Crystal & Case & Method & Remark & Result \\
\hline
Ga-for-Si substitution at the graded interface of SiO2 with (110)-oriented Si & 1.59×10¹⁴ per cm² & r2SCAN & an idealized interface; this method failed its lab check & segregation energy from bulk Si -0.12 eV \\
I4/mmm SrGa4(101) on P21/c Ba2TiO4(010) & - & r2SCAN+rVV10 with HSE06 band edges & this method failed a lab check: a barrier's change between two metals on one substrate & E_c − E_F at the interface 1.30 eV; E_F − E_v at the interface 4.46 eV \\